{"formula": "orthorhombic PdCa₂Ge", "sg": "Amm2", "xc": "PET-MAD-S 1.6 (machine-learned potential)", "bulk modulus B [GPa]": 48}
{"formula": "InCu4Sn", "sg": "F-43m", "case": "on the lattice of AgCu4Sn", "xc": "DFT (r2SCAN)", "λep": 0.244, "conduction-electron mean free path at 300 K [nm]": 19.04}